Calculated properties

Pb<sub>5</sub>S<sub>3</sub>SeTe (Imm2), (100) facet, slab thickness = 8.5 Å; HISS+SOC (remark: doubtful: it includes the strain energy of another functional's geometry); surface energy 0.19 J/m2
InAg<sub>8</sub> (I4/mmm), (100) facet, slab thickness = 17.3 Å; SevenNet-0 (machine-learned potential); surface energy 0.86 J/m2
Sn<sub>2</sub>IrRhBa (I-4m2), (100) facet, slab thickness = 6.7 Å; PBEsol; surface energy 1.11 J/m2
PdPt<sub>2</sub>Ge (Fmmm), tin replacing germanium, 1-in-8 replacement; MS-PBEl (remark: doubtful: it includes the strain energy of another functional's geometry); substitution energy 0.10 eV
AlTa<sub>4</sub>C<sub>3</sub> MAX phase; PBEsol; density of states within about 0.4 eV of the Fermi level 0.303 states/eV per atom
SrNiSi (P213); PBEsol; Poisson's ratio (Hill average) 0.312; longitudinal speed of sound in a polycrystal 5.002 km/s; transverse speed of sound in a polycrystal 2.612 km/s; elastic Debye temperature 319.4 K
Ni<sub>3</sub>Co<sub>4</sub>Ru (Pmm2), (110) facet, slab thickness = 8.1 Å; PBEsol; net magnetic moment 1.01 μB/atom
Hf2TaSe4Te2 (P3m1), As substituting for Te (next to 3 Hf), 1 in 8; r2SCAN; density of states within about 0.4 eV of the Fermi level 0.314 states/eV per atom
Mn2CoAl (F-43m); PBEsol+DMFT; largest lasting moment of a d shell in the paramagnet 3.163 μB; largest instantaneous moment of a d shell 3.418 μB
Ga<sub>3</sub>B<sub>5</sub>N<sub>4</sub>As<sub>4</sub> (Cm), neutral gallium-on-arsenic antisite defect (site 3 of 4), 32-atom supercell; rev-vdW-DF2; density of states within about 0.4 eV of the Fermi level 0.097 states/eV per atom
BiSnPt<sub>2</sub> (Pmmn), (001) facet, slab thickness = 14.8 Å; r2SCAN; work function 4.24 eV
ordered Cd<sub>0.25</sub>Zn<sub>0.75</sub>S (Cm); LDA (remark: doubtful: it includes the strain energy of another functional's geometry); formation energy -0.83 eV/atom